Calculated properties

| crystal | case | theory | remark | E_des(etch product) [eV] |
|---|---|---|---|---|
| fluorinated β-Ga2O3(010) with 11.6 F/nm² | reaction GaH2* + F* → Ga vacancy + GaH2F(g) at a top Ga atom (originally bonded to 3 F and 2 O), A = 1.37 nm² per surface cell | HSE06-D3(BJ)//r2SCAN+rVV10 | not checked against measurements; a state may be metastable; the surface is metastable, as it has a lower form | 3.29 |
| HfF4 (100) | reaction HfBr4* → Hf vacancy + HfBr4(g) at a top Hf atom (originally bonded to 6 F), A = 1.52 nm² per surface cell | rev-vdW-DF2//r2SCAN+rVV10 | not checked against measurements; a state may be metastable | 1.40 |
| amorphous HfO2 surface with an F coverage of 6.7 nm⁻² | reaction Hf(OCH3)* + 3 F* → Hf vacancy + HfF3(OCH3)(g) at a top Hf atom (originally bonded to 5 F and 1 O), A = 1.19 nm² per surface cell | ωB97M-V//r2SCAN+rVV10 | not checked against measurements; one patch of a glass that a learned potential made; the surface is metastable, as it has a lower form | 4.82 |
| fluorine-terminated m-HfO2(-111) with a F surface density of 18.3 nm⁻² | reaction Hf(OCH3)3* + F* → Hf vacancy + HfF(OCH3)3(g) at a top Hf atom (originally bonded to already come out onto the surface, 6.3 Å from its site, and has 6 F), rebuilt surface geometry, in-plane cell area 1.31 nm² | r2SCAN+rVV10 | not checked against measurements; includes a rearrangement of the surface; the surface has many rebuilt forms, and lower ones may exist; the surface is metastable, as it has a lower form | 3.78 |
| YF3 (010) | reaction YH2* + F* → Y vacancy + YH2F(g) at a top Y atom (originally bonded to 8 F), A = 1.66 nm² per surface cell | r2SCAN+rVV10 | not checked against measurements | 6.50 |
| fluorinated α-phase Al2O3(0001) with 10.2 F per square nanometre | reaction Al(C2H5)* + 2 F* → Al vacancy + AlF2(C2H5)(g) at a top Al atom (originally bonded to 3 F and 3 O), rebuilt surface geometry, in-plane cell area 1.37 nm² | HSE06-D3(BJ)//r2SCAN+rVV10 | not checked against measurements; a state may be metastable; the starting site has a lower form; the surface has many rebuilt forms, and lower ones may exist | 4.57 |
| bare bixbyite In2O3(111) | reaction InCl3(en)* + 3 H* (on O) → In vacancy holding 3 H + InCl3(en)(g) (en = ethylenediamine) at a top In atom (originally bonded to 5 O), 1.78 nm² cell | RPBE//r2SCAN+rVV10 | not checked against measurements; a state may be metastable; the last uptake includes an O atom's return to its site | 1.41 |
| NiCl2(10-14) | reaction Ni(hfac)* + Cl* → Ni vacancy + NiCl(hfac)(g) at a top Ni atom (originally bonded to 5 Cl), 1.44 nm² cell | RPBE//r2SCAN+rVV10 | not checked against measurements | 0.38 |
| α-AlF3(01-12) with an added AlF3 monomer | reaction AlBr3* → AlBr3(g) at the added Al atom (originally bonded to 5 F), A = 1.92 nm² per surface cell | RPBE//r2SCAN+rVV10 | not checked against measurements; a state may be metastable | 0.94 |
| LiF (100) | reaction LiCl* → Li vacancy + LiCl(g) at a top Li atom (originally bonded to 5 F), A = 1.18 nm² per surface cell | ωB97M-V//r2SCAN+rVV10 | not checked against measurements | 3.44 |
| GaF3(01-12) at its fivefold site | reaction Ga* + 3 F* → Ga vacancy + GaF3(g) at a top Ga atom (originally bonded to 5 F), 2.01 nm² cell | HSE06-D3(BJ)//r2SCAN+rVV10 | not checked against measurements | 4.23 |
| fluorinated wurtzite ZnO(10-10), with 11.9 F per nm² | reaction Zn(acac)* + F* → Zn vacancy + ZnF(acac)(g) at a top Zn atom (originally bonded to 4 F and 1 O), 1.34 nm² cell | RPBE//r2SCAN+rVV10 | not checked against measurements; the surface is metastable, as it has a lower form | 0.34 |